First-principles data

Formula, System, Functional, Remark, Result
pristine Ru(0001), "S atom (bonded to 3 O and C) of intact adsorbed MeSO3H, coverage = 0.99/nm2", r²SCAN+rVV10, "at best metastable, as a reacted form is lower", d_min(S–O) 1.45 Å; largest bond length d(S–O) 1.56 Å; internuclear distance of the sulfur-carbon bond 1.75 Å; height above the topmost non-hydrogen atom of the adsorbate-free surface 2.9 Å
pristine Rh(111), "S atom (bonded to 2 O, and to 2 Rh of the surface) of intact adsorbed SO2, coverage = 1.01/nm2", r²SCAN+rVV10, -, d_min(S–O) 1.45 Å; largest bond length d(S–O) 1.53 Å; shortest S–Rh bond length to the surface 2.22 Å; d_max(S–Rh_surf) 2.23 Å; height above the topmost non-hydrogen atom of the adsorbate-free surface 1.8 Å
TiN(100) (clean surface), "S atom (bonded to 3 O and C) of intact adsorbed MeSO3H, coverage = 0.86/nm2", r²SCAN+rVV10, "at best metastable, as a reacted form is lower", d_min(S–O) 1.43 Å; largest bond length d(S–O) 1.63 Å; internuclear distance of the sulfur-carbon bond 1.75 Å; height above the topmost non-hydrogen atom of the adsorbate-free surface 3.1 Å
hydroxylated (0001) surface of α-Al₂O₃ with a bridging OH density of 15.3 nm⁻², "S atom (in CH3O3S, which has no bond to the surface; bonded to 3 O and C; accepting an H bond from O) of reacted MeSO3H (split into CH3O3S (with no bond to the surface) and H (on O)), coverage = 0.73/nm2", r²SCAN+rVV10, other products may be lower, d_min(S–O) 1.45 Å; largest bond length d(S–O) 1.50 Å; internuclear distance of the sulfur-carbon bond 1.77 Å; H···A hydrogen-bond length (accepted from O) 2.34 Å; height above the topmost non-hydrogen atom of the adsorbate-free surface 3.0 Å